reduced-density amorphous InGaZnO4 (ρ = 5.24 g cm⁻³), Zn atom (bonded to 4 O at 1.94 to 2.05 Å), melt-quench model no. 3, without defects by r2SCAN meta-GGA (remark: such values missed their lab check; a learned potential made the glass) -> ⁶⁷Zn quadrupolar coupling constant C_Q 29.8 MHz, quadrupole asymmetry parameter η 0.48
amorphous oxide with a metal composition of In:Ga:Zn = 1:3:6, Zn atom (with a share of the trapped electrons; neighbours O at 1.95, 2.00 and 2.02 Å; nearest metal Zn at 2.62 Å; 1.8 Å from the defect) at an O vacancy (charge 0; the missing O was bonded to 4 Zn; nearest metals Zn at 1.6 Å, Zn at 1.7 Å, Zn at 1.8 Å, Zn at 1.9 Å and Zn at 2.7 Å) by LAK on r2SCAN geometries (remark: such values missed their lab check; a learned potential made the glass) -> ⁶⁷Zn quadrupolar coupling constant C_Q 15.1 MHz, quadrupole asymmetry parameter η 0.61